[DFT (r2SCAN)] sodium ytterbium copper fluoride (NaYbCu₂F₈) (#97): hole mass (in the ab plane) = 16 m_e, hole mass (along c) = 45 m_e
[r²SCAN shifted to the HSE06 gap] strontium pyrotantalate (#36): refractive index at long wavelengths = 1.99, electronic permittivity = 3.95, refractive index at 589 nm = 2.03, birefringence at long wavelengths = 0.048, birefringence at 589 nm = 0.052, Abbe number = 33